DFT results

Calculations on ordered ScAs$_{0.75}$P$_{0.25}$ (space group Cmmm, orthorhombic) with DFT-r2SCAN yield an interband ε2 (3 eV) of 12 and an interband ε2 (5 eV) of 8.5.
With DFT-r2SCAN, we obtain for NiCu$_{5}$Zn (space group Cm, monoclinic) an interband ε2 (3 eV) of 7.7 and an interband ε2 (5 eV) of 7.5.
With DFT-r2SCAN, we obtain for ZrRhGa$_{5}$ (space group P4/mmm, tetragonal) an interband ε2 (0.5 eV) of 32, an interband ε2 (0.75 eV) of 22, an interband ε2 (1 eV) of 18, an interband ε2 (1.25 eV) of 22, an interband ε2 (1.5 eV) of 19 and an interband ε2 (2 eV) of 19.
With DFT-r2SCAN, we obtain for ErNiC$_{2}$ (space group Amm2, orthorhombic) an interband ε2 (0.5 eV) of 3.5, an interband ε2 (0.75 eV) of 5.4, an interband ε2 (1 eV) of 5.5, an interband ε2 (1.25 eV) of 6.5, an interband ε2 (1.5 eV) of 9.1 and an interband ε2 (2 eV) of 16.
With DFT-r2SCAN, we obtain for Hf$_{2}$CN (space group R$\bar{3}$m, rhombohedral) an interband ε2 (0.5 eV) of 2.0, an interband ε2 (0.75 eV) of 0.74, an interband ε2 (1 eV) of 5.2, an interband ε2 (1.25 eV) of 2.5, an interband ε2 (1.5 eV) of 1.5 and an interband ε2 (2 eV) of 3.0.
With r²SCAN+rVV10, we obtain for PbEu$_{2}$S$_{3}$ (space group P$\bar{3}$m1, trigonal) an interband ε2 (0.5 eV) of 7.4, an interband ε2 (0.75 eV) of 5.4, an interband ε2 (1 eV) of 4.1, an interband ε2 (1.25 eV) of 4.4, an interband ε2 (1.5 eV) of 4.6 and an interband ε2 (2 eV) of 3.0.
Calculations on ZrCu2P2 (space group Cmcm) with DFT-r2SCAN yield an interband ε2 (0.5 eV) of 42, an interband ε2 (0.75 eV) of 48, an interband ε2 (1 eV) of 37, an interband ε2 (1.25 eV) of 30, an interband ε2 (1.5 eV) of 29 and an interband ε2 (2 eV) of 23.
Calculations on Pd$_{7}$P$_{2}$Te (space group I4/mmm, tetragonal) with DFT-r2SCAN yield an interband ε2 (3 eV) of 12 and an interband ε2 (5 eV) of 7.0.